Calculated properties

In12GeSi12Se35 [Cm] by r²SCAN+rVV10 → shear modulus 18 GPa, Young's modulus 45 GPa
MoLu2O6 [P321, No. 150] by r²SCAN+U → shear modulus 51.4 GPa, Young's modulus 136 GPa
K2Br [P63/mmc, No. 194] by r²SCAN+rVV10 → shear modulus 3 GPa, Young's modulus 8 GPa
Zn3Na4Se5 [Pnma, No. 62] by r²SCAN → shear modulus 21 GPa, Young's modulus 54 GPa
MgHg3Te4 [I-42m] by r²SCAN+rVV10 → shear modulus 13 GPa, Young's modulus 35 GPa
Nd2Co2Al [P4/mbm] by r²SCAN → shear modulus 25 GPa, Young's modulus 67 GPa
MgRuRhIrGeSi [Pnma] by r²SCAN → shear modulus 53 GPa, Young's modulus 140 GPa
CaAg5Al7 [Imm2] by r²SCAN → shear modulus 53 GPa, Young's modulus 132 GPa
Hf2ScYSrN5 [R3m, No. 160] by r²SCAN → shear modulus 137 GPa, Young's modulus 332 GPa
Al2Zn3Sb2Te3 [C2, No. 5] by r²SCAN+rVV10 → shear modulus 27 GPa, Young's modulus 69 GPa
GaInTi6 [Fm-3m, No. 225] by r²SCAN → shear modulus 62 GPa, Young's modulus 157 GPa
Hf7Ge8 [P21, No. 4] by GGA-PBEsol → shear modulus 60 GPa, Young's modulus 154 GPa
Sc2HfTaOs4 [R-3m] by r²SCAN → shear modulus 121 GPa, Young's modulus 309 GPa
(C16H17ONSe)(C16H17O2N) [P1, No. 1] by r²SCAN+D4 → shear modulus 5 GPa, Young's modulus 14 GPa
Li3KSi4O10 [C2/m, No. 12] by r²SCAN+rVV10 → shear modulus 31 GPa, Young's modulus 78 GPa
HfBiCs5O3 [Cmc21, No. 36] by r²SCAN+rVV10 → shear modulus 6 GPa, Young's modulus 16 GPa
Li3As4O12 [P-1, No. 2] by r²SCAN+rVV10 → shear modulus 52 GPa, Young's modulus 133 GPa
Ca3LaAs3 [R3c] by r²SCAN+rVV10 → shear modulus 32 GPa, Young's modulus 80 GPa
In3Pd4Ti [Pmmn, No. 59] by r²SCAN → shear modulus 27 GPa, Young's modulus 77 GPa
Nb3Fe3Si2 [R-3m] by r²SCAN → shear modulus 102 GPa, Young's modulus 260 GPa
SiS2F12 [R-3, No. 148] by r²SCAN+rVV10 → shear modulus 8 GPa, Young's modulus 21 GPa
Ni(NO3)2 [P21/c] by r²SCAN+U+rVV10 → shear modulus 31 GPa, Young's modulus 75 GPa
Ga4BaK2Si8Te24 [P222, No. 16] by r²SCAN+rVV10 → shear modulus 8 GPa, Young's modulus 20 GPa
Cd4MgO5 [R-3m, No. 166] by r²SCAN+rVV10 → shear modulus 62 GPa, Young's modulus 164 GPa
Pd5Sb [C2/m, No. 12] by r²SCAN → shear modulus 40 GPa, Young's modulus 111 GPa
Bi4Sc5Te [I4/m, No. 87] by r²SCAN+rVV10 → shear modulus 39 GPa, Young's modulus 99 GPa
Cu2Ni9NbLi2Sb4 [I4/mmm, No. 139] by r²SCAN → shear modulus 39 GPa, Young's modulus 103 GPa
GaAl3O6 [P21/m] by r²SCAN → shear modulus 103 GPa, Young's modulus 264 GPa
Ti2IrO6 [P42/mnm] by GGA-PBEsol → shear modulus 89 GPa, Young's modulus 237 GPa
Al3Co3La [P4/nmm, No. 129] by r²SCAN → shear modulus 50 GPa, Young's modulus 120 GPa
Ni2MgO4 [Imma, No. 74] by r²SCAN+U → shear modulus 93 GPa, Young's modulus 232 GPa
Au2Ir2RhZr [C2/m, No. 12] by r²SCAN → shear modulus 73 GPa, Young's modulus 196 GPa